Computed values

IrLa2CaO6 in R-3
functional: MACE-MPA-0 (machine-learned potential)
volume: 14.1 Å³ per atom

C12H16CdN2S8 in C2/m, ε_biax = -0.8% in the (010) plane
functional: rVV10
remark: doubtful
hole mass (harmonic mean over directions): 2.540 m_e

ordered GaAs0.875Sb0.125 in R3
functional: r²SCAN
energy of formation: -0.26 eV per atom

Ga5Al3Te3Se5 in P3m1, at 2 GPa
functional: M06-SX
theoretical smallest direct gap: 1.611 eV

Co3Mn in P6_3/mmc
functional: PBEsol
remark: doubtful: it relaxed to a cell whose proportions differ from the given one's by over 8%
volume: 10.2 Å³ per atom

Al3CuP2S2 in P-4m2, using the CuAl3P2Se2 cell parameters
functional: HSE06
elastic constant C33: 88.27 GPa
elastic constant C44: 48.78 GPa
Poisson's ratio (Hill average): 0.215
longitudinal speed of sound in a polycrystal: 6.491 km/s
transverse speed of sound in a polycrystal: 3.909 km/s
elastic Debye temperature: 465.0 K

ordered In0.4Al0.2Ga0.4P0.8As0.2 in Cm
functional: PET-OMat-S (machine-learned potential)
volume: 23.5 Å³ per atom

HfNb2CrC4 in C2/m
functional: PBEsol
volume: 10.7 Å³ per atom